According to r²SCAN+U, CdMnC2O6 (#148) has a bulk modulus B of 109 GPa.
At the DFT-r2SCAN level, Sn2In2Sr (#164) shows a bulk modulus B of 38 GPa.
According to r²SCAN+U, K2Fe2(SO4)3 (P212121) has a bulk modulus B of 50 GPa.
At the DFT-r2SCAN level, GaRh4Mg2Si (#123) shows a bulk modulus B of 187 GPa.
At the DFT-r2SCAN level, Nb4Sr3O12 (#204) shows a bulk modulus B of 185 GPa.
According to DFT-r2SCAN, Rh3Fe2Mn (#123) has a bulk modulus B of 196 GPa.
According to DFT-r2SCAN, Au2O2(SO4) (Pc) has a bulk modulus B of 46 GPa.
According to DFT-r2SCAN, NbTa5 (#65) has a bulk modulus B of 198 GPa.
According to DFT-r2SCAN, Sr3Si5 (#189) has a bulk modulus B of 49 GPa.
At the r²SCAN+rVV10 level, C12H19Cl3O2 (#4) shows a bulk modulus B of 10 GPa.
According to r²SCAN+U, FeGaTeO6 (P-31c) has a bulk modulus B of 188 GPa.
According to DFT-r2SCAN, Al4Pd2ScY (#38) has a bulk modulus B of 106 GPa.
At the r²SCAN+rVV10 level, MnSbSe2Br (Pnma) shows a bulk modulus B of 38 GPa.
At the r²SCAN+rVV10 level, AgPtBa2N (#123) shows a bulk modulus B of 64 GPa.
At the DFT-r2SCAN level, Sr7GeN6 (#60) shows a bulk modulus B of 67 GPa.
At the DFT-r2SCAN level, CuAgSe2 (#12) shows a bulk modulus B of 40 GPa.
At the DFT-r2SCAN level, PdRhMg3 (#63) shows a bulk modulus B of 80 GPa.
According to r²SCAN+U, TiLa2BaO5 (#71) has a bulk modulus B of 128 GPa.
At the DFT-r2SCAN level, Al3AuCo2Zr3 (#189) shows a bulk modulus B of 140 GPa.
At the DFT-r2SCAN level, IrEuP (#198) shows a bulk modulus B of 117 GPa.
At the DFT-r2SCAN level, PtPdTa2 (#65) shows a bulk modulus B of 245 GPa.
At the DFT-r2SCAN level, CaRuPdGe2 (I-4m2) shows a bulk modulus B of 109 GPa.
According to DFT-r2SCAN, WHoB4 (#55) has a bulk modulus B of 233 GPa.
According to r²SCAN+rVV10, KNH2 (#11) has a bulk modulus B of 21 GPa.